First-principles data

uncovered (100) face of Si0.5Ge0.5, reconstructed into asymmetric dimers with primitive (2×2) periodicity, Cl atom (in ClH2Si; bonded to Si) of reacted SiH2Cl2 (split into ClH2Si (on Ge) and Cl (on Si)), θ = 0.82 nm⁻² by r²SCAN+rVV10 (remark: one random arrangement of the alloy; other products may be lower) -> bond length Cl-Si 2.08 Å, height above the adsorbate-free surface's top heavy atom 1.5 Å
bare monoclinic HfO2(-111), Cl atom (in Cl2Si; bonded to Si) of the adsorbed product of the step SiCl3* → SiCl2* + Cl* (earlier: Si2Cl6 dissociates at its bond to SiCl3; SiCl3 = trichlorosilyl), coverage 0.76 per nm² by r²SCAN+rVV10 (remark: the product may have lower forms) -> bond length Cl-Si 2.00 Å, height above the adsorbate-free surface's top heavy atom 2.9 Å
hydroxylated monoclinic ZrO2(-111), with 4.5 bridging OH per nm², Cl atom (bonded to Si; accepting an H bond from O) of intact adsorbed Si2Cl6, coverage 0.75 per nm² by r²SCAN+rVV10 (remark: partly dissociated, with a bond stretched by over 18%; a bond of the surface opens) -> bond length Cl-Si 2.25 Å, hydrogen-bond length from H to its acceptor (accepted from O) 2.06 Å, height above the adsorbate-free surface's top heavy atom 1.3 Å